Simulation summary

Formula & Symmetry & Case & Theory & Remark & Result \\
\hline
reaction Ir(EtCp)(cod)(g) + 15/2 N2H4(g) → Ir(s) + 15 HCN(g) + 18 H2(g) & - & cod: 1,5-cyclooctadiene & ωB97M-V with measured sublimation enthalpies & this method missed its lab check & ΔH$_r$ at 298 K 13.65 eV \\
TaSi$_2$ & P6$_2$22, hexagonal & diffusion of interstitial Ru & r2SCAN meta-GGA & not checked against measurements & energy barrier for migration parallel to [100] 2.10 eV; E$_m$ (3D) 2.13 eV; highest saddle-point energy along the Ru diffusion path relative to bulk Ru 4.86 eV \\
otherwise adsorbate-free Si$_{0.5}$Ge$_{0.5}$(001) 2×1 surface, epitaxially strained to Si (−2.0%) & - & reaction GeH2* → GeH* + H* (decomposition of an adsorbed fragment; the group's H moves to a surface Ge atom that is bonded to its site) bridging neighbouring atoms of two dimers in one row (Si and Si), 2.36 nm² cell & r2SCAN+rVV10 & this method missed its lab check on barriers; a state with two lone dangling bonds may have a lower, spin-polarized form; one random arrangement of the alloy & barrier height 0.87 eV \\
Cu$_2$O(100) with 5.6 bridging OH per 100 Å² (model for the native oxide on copper) & - & reaction [C5H7O2]* + Ru(tmm)(CO)3 → [C5H7O2]Ru(tmm)(CO)2* + CO (Ru(tmm)(CO)3 = tricarbonyl(trimethylenemethane)ruthenium) at a full inhibitor layer of acetylacetone (enol) (bound by Hacac + OH* → C5H7O2* + H2O; 2.8 per nm²), less one molecule per cell,, 1.43 nm² cell & r2SCAN+rVV10 & an unconfirmed saddle & Ru–O distance of the forming or breaking bond in the activated complex 2.70 Å; Ru–C distance of the forming or breaking bond in the activated complex 2.78 Å \\
Y-substituted polar orthorhombic Hf$_{0.5}$Zr$_{0.5}$O$_2$ with Y on 12.5% of cation sites and 3.12% of the O sites vacant to compensate it & - & stress-free, one quasi-random Hf14Zr14Y4O62 cell & DFT-LDA & - & a-axis lattice parameter 5.195 Å; b 5.036 Å; c lattice parameter 5.077 Å \\
amorphous GaZnO_x (Ga/Zn = 1/1) & - & Ga atom (bonded to 4 O; 3.51 Å from the defect) at an O vacancy holding two H (charge 0; as two H on metals; the missing O was bonded to 2 Ga and 1 Zn; nearest metals Ga at 1.8 Å, Zn at 1.9 Å, Ga at 2.2 Å, Zn at 3.2 Å and Ga at 3.2 Å) & HSE06 on r2SCAN geometries & such values missed their lab check; a learned potential made the glass & ⁷¹Ga quadrupole coupling C_Q (eQV_zz/h) -10.3 MHz \\
insertion channel of the gas-phase SiF$_2$ + AlH(CH$_3$)$_2$ reaction leading to AlH(SiF$_2$CH$_3$)(CH$_3$) & - & - & ωB97X-D3(BJ) & - & aluminum–carbon distance across the broken bond in the product 3.74 Å; Mayer bond order of the broken Al-C bond in the product 0.00; distance between the newly bonded Al and Si atoms in the product 2.46 Å; Al-Si Mayer BO (bond formed, product) 0.89; distance between the newly bonded Si and C atoms in the product 1.85 Å; Si-C Mayer BO (bond formed, product) 1.12 \\
polar orthorhombic (Pca21) HfO2 with Sr on 3.12% of the cation sites and compensating vacancies on 1.56% of the O sites & - & (111) film at +1% biaxial strain, one quasi-random Hf31SrO63 cell, uniform polarization reversal with oxygen crossing the cation planes, through Pbcm & r2SCAN meta-GGA & the same calculation in r2SCAN+rVV10 missed its lab check; real films switch at far lower fields & intrinsic coercive field from the maximum slope of the switching path, forward 20.2 MV/cm; backward intrinsic coercive field (maximum-slope estimate from the switching path) 18.8 MV/cm \\